First-principles data

| Crystal | Symmetry | Case | Method | Remark | Result |
|---|---|---|---|---|---|
| GaN(0001) slab with its topmost Ga atoms present as 75% Ga–OH and 25% Ga–H$_{2}$O | - | band of the O-H stretch of hydrogen-bonded OH2 bonded to Ga (the 2nd highest in wavenumber of 5 such; one mode per cell), 1.0 nm² cell | r2SCAN+rVV10 | the slab has an unscreened polarization field | vibrational frequency in the harmonic approximation 2986 1/cm; harmonic wavenumber with deuterium substituted for hydrogen 2183 1/cm |
| H$_{2}$PO$_{4}$⁻-assisted hydrolysis of the Si–N bond in Si(NHSiH$_{3}$)$_{3}$-NH$_{2}$ (a silicon nitride cluster model) in aqueous solution | - | 3 further explicit waters, etchant at 1 mol/L, associative path | PBE0-D3(BJ)/SMD//B3LYP-D4 | this method missed its lab check; in ωB97M-V/SMD it lies below a neighboring minimum, so is no barrier from that side | Gibbs free energy of TS2 (Si–N bond cleavage) relative to the separated reactants at 25 °C 7.8 kJ/mol |
| gas-phase reaction P(OMe)3 → P(OMe)2 + OMe | - | - | a collision-limit estimate on PBE0-D3(BJ) | not checked against measurements | log10 of the upper-bound first-order rate constant (s⁻¹) in the high-pressure limit at 200 °C -20.6; log10 of the upper-bound first-order rate constant (s⁻¹) in the high-pressure limit at 300 °C -13.7; log10 of the upper-bound first-order rate constant (s⁻¹) in the high-pressure limit at 400 °C -8.8 |
| amorphous In-Ga-Zn-O (In:Ga:Zn = 5:1:3) | - | In atom (bonded to 5 O at 2.06 to 2.27 Å), defect-free, quenched sample 2 | r2SCAN meta-GGA | such values missed their lab check, which had only other elements; a learned potential made the glass | ¹¹⁵In quadrupole coupling C_Q (eQV_zz/h) 216 MHz; quadrupolar asymmetry 0.52 |
| [Ga(C$_{3}$H$_{4}$N$_{2}$)(OH)(H$_{2}$O)$_{4}$]2+ in water | - | octahedral, singlet, ligand bound by 1 ring N, protonated at ring N; ligand, in any protonation state: imidazole | ωB97M-V/SMD//B3LYP-D4 with 12 explicit outer waters | - | summed IAO partial charge of the outer waters 0.58 e |
| amorphous In-Ga-Zn-O (In:Ga:Zn = 2:3:1) | - | O atom (bonded to 1 In, 1 Ga and 2 Zn; 3.06 Å from the defect) at an O vacancy (charge 0; the missing O was bonded to 1 In and 3 Ga; nearest metals In at 1.8 Å, Ga at 2.0 Å, Ga at 2.3 Å, Ga at 2.3 Å and Zn at 3.5 Å) | LAK on r2SCAN geometries | such values missed their lab check; a learned potential made the glass | ¹⁷O quadrupole coupling constant (C_Q) -2.87 MHz |
| the gas-phase dissociative ionization e⁻ + SiBr(OMe)3 → Si(OMe)3 + Br⁺ + 2 e⁻ | - | - | PBE0-D3(BJ)//ωB97X-D3(BJ) | not checked against measurements | 0 K thermochemical threshold energy 16.09 eV |
| SiSiSi adsorbed on Ir(111) | - | - | optB88-vdW//rev-vdW-DF2 | the same calculation in rev-vdW-DF2 missed its lab check; an adsorbate's atoms are at most weakly bonded to each other; some starts fell apart, so it may be short-lived | E$_{f}$ (vs. SiH$_{4}$(g), H$_{2}$(g)) -4.11 eV |
| formation of Ge(OH)(OSiH$_{3}$)$_{3}$ and SiH$_{4}$ from H$_{2}$O and Ge(SiH$_{3}$)(OSiH$_{3}$)$_{3}$ in aqueous solution | - | undissociated molecules at 1 mol/L in pure water, no explicit solvent | PBE0-D3(BJ)/SMD//B3LYP-D4 | checked against only a few measurements | ΔG$_{rxn}$ at 25 °C -9.8 kJ/mol |
| gas-phase protolysis MoO2Br2 + (CH3)2NNH2 → MoO2(CH3N(CH3)NH)Br + HBr | - | - | PW6B95-D3(BJ)//ωB97X-D3(BJ) | the same calculation in ωB97M-V missed its lab check on activation energies | 298 K activation enthalpy for the singlet channel measured from the separated-reactant asymptote 10.2 kJ/mol |
| bare amorphous InGaZnO4 | - | etch step *InF + HF(g) → *InF-F + H (on 1 O) (HF splitting its H-F bond; once the site has reacted with 1 HF), at a site with one In that starts bonded to O at 1.98, O at 2.07, O at 2.15, O at 2.56 and F at 2.09 Å, 1.16 nm² cell | r2SCAN+rVV10 | not checked against measurements; no saddle was found; one patch of a glass that a learned potential made; the barrier from the intact adsorbed state is unknown | energy barrier measured from the path's initial state 0.00 eV |
| H-covered Si(001)-2×1 with rebonded SB steps | - | reaction SnCl4(g) + H* → SnCl3* + HCl(g) (exchange with a surface group; the two bonds swap partners) at a surface Si atom that is rebonded to a step, 4.73 nm² cell | r2SCAN+rVV10 | - | ΔE$_{ZPE}$ of adsorption, prior to reaction 0.01 eV; difference in zero-point energy between the separated products and the separated reactants (products minus reactants) -0.04 eV |
| the aqueous cleavage of the Ga-P bond of Ga(OH)2(H2O)-PH2 (a cluster model of GaP) by HF | - | 2 further explicit waters, etchant at 1 mol/L, a path on which the metal first binds the new group | DLPNO-CCSD(T)/CBS//B3LYP-D4 plus ωB97M-V/SMD solvation | this method missed its lab check; in ωB97M-V/SMD it lies below a neighboring minimum, so is no barrier from that side; includes the metal's uptake of water; the metal may hold too few waters | TS3 free energy vs. free reactants (Ga-P bond rupture, 25 °C) -6.5 kJ/mol |
| RuCp2 adsorbed on bare Si0.5Ge0.5(100), with buckled dimers (p(2×2)) | - | coverage 0.82 per nm², intact | r2SCAN+rVV10 | partly dissociated, with a bond stretched by over 18%; one random arrangement of the alloy | shortest Ru_ads–Ge_surf bond distance 2.47 Å; shortest C_ads–Si_surf bond distance 1.91 Å; largest change in d(Ru–C) from the free to the adsorbed molecule 0.686 Å; maximum change in C–C bond length upon adsorption 0.104 Å; largest change in d(C–H) from the free to the adsorbed molecule 0.025 Å |
| gas-phase dissociative electron attachment e⁻ + InMe2(O2CH) → InMe(O2CH) + CH3⁻ | - | - | B2GP-PLYP-D3(BJ)//ωB97X-D3(BJ) | not checked against measurements | 0 K thermochemical threshold energy 2.77 eV |
| cubic Cu | Fm-3m, #225 | H-S pair (interstitial H and S on Cu's site), 108-site supercell | PBEsol on rescaled r2SCAN geometries | not checked against measurements | binding energy (most stable structure identified, positive for attraction and negative for repulsion) 0.007 eV |
| wurtzite-structure AlN with 4.17% of its cation sites occupied by B | - | (0001) film at -2% biaxial strain, one quasi-random Al46B2N48 cell | r2SCAN+rVV10 | this method missed its lab check | high-frequency dielectric constant perpendicular to the c axis 4.18; optical dielectric constant along the c-axis 4.42 |
| amorphous In-Ga-Zn-O (In:Ga:Zn = 3:1:2) | - | Zn atom (with a share of the trapped electrons; neighbours O at 1.95, 2.03 and 2.06 Å; nearest metal Ga at 2.42 Å; 1.85 Å from the defect) at an O vacancy (charge 0; the missing O was bonded to 1 In, 1 Ga and 2 Zn; nearest metals Ga at 1.8 Å, Zn at 1.9 Å, Zn at 2.4 Å, In at 2.5 Å and In at 3.4 Å) | r2SCAN meta-GGA | such values missed their lab check; a learned potential made the glass | C_Q(⁶⁷Zn) 8.5 MHz; quadrupolar asymmetry 0.71 |
| Sc-doped polar orthorhombic HfO$_{2}$ (Pca2₁) with Sc on 6.25% of cation sites and charge-compensating vacancies on 1.56% of O sites | - | (111) film at +3% biaxial strain, one quasi-random Hf30Sc2O63 cell | r2SCAN+rVV10 | - | density 9.777 g/cm³; effective infrared-active mode frequency 262 1/cm |
| gas-phase reaction Sn(OiPr)4 + NH3 → Sn(NH2)(OiPr)3 + iPrOH | - | - | ωB97M(2)//PBE0-D3(BJ) | not checked against measurements | molar enthalpy of reaction, Δ_rH_m, at 298 K 31.5 kJ/mol |
| wurtzite AlN | P63mc | Pt migration by the interstitial mechanism, path: the lowest for long-range travel within one plane, charge 0 | DFT (PBEsol) | not checked against measurements | lowest eigenvalue of the saddle-point elastic dipole tensor relative to the orientation-averaged ground state (positive for lattice expansion) -1.3 eV; middle eigenvalue of ΔP = P$_{saddle}$ − ⟨P$_{ground}$ state⟩, with ⟨ ⟩ the average over orientations (positive for lattice expansion) 2.4 eV; largest eigenvalue of ΔP$_{ij}$ = P$_{ij}$(saddle) − ⟨P$_{ij}$(ground state)⟩ averaged over orientations (positive for lattice expansion) 9.2 eV |
| three-coordinated Si bonded to one Ge, one O and one Si near the interface of HfO$_{2}$/SiO$_{2}$ on Si$_{0.5}$Ge$_{0.5}$(001) biaxially strained to Si | - | 0.4 Å into the Si0.5Ge0.5 from interface 4, the lower (001) face of Si0.5Ge0.5 against SiO2, total charge 0, reaction: Si• + H2 → Si-H + H | LC-ωPBE | one path at one site in one model; the released atom ends up bonded, not free; the same calculation in HSE06 missed its lab check | IS energy referenced to the separated reactants, neutral dangling bond and gas-phase H$_{2}$ -0.11 eV; apparent reaction barrier measured from the isolated neutral dangling bond and gaseous H$_{2}$ 0.87 eV; reaction energy ΔE$_{r}$ with non-interacting reactants and non-interacting products 0.77 eV |
| freestanding HfO$_{2}$ membrane with (001) faces and 6 cation layers, derived from the polar oIII polymorph (Pca2_1) | - | polar axis c, with 2 HCl taken up on each face per 26 Å² cell, faces named by its polarization as cut | r2SCAN+rVV10 | not checked against measurements; the film left that phase as it relaxed, and what it became depends on the search | surface excess energy per unit area relative to the parent crystal and gaseous HCl at 0 K, averaged over both sides -0.071 J/m²; excess energy over the bulk monoclinic (P21/c) polymorph and free HCl molecules at 0 K 25.5 meV per cation |
| interstitial H in amorphous In-Ga-Zn oxide (In:Ga:Zn = 1:4:1) | - | 174-atom sample no. 3 | HISS | a learned potential made the glass; the activation energy is too high, to judge by measurements | percolation barrier for migration, referenced to the deepest site, charge +1 1.44 eV |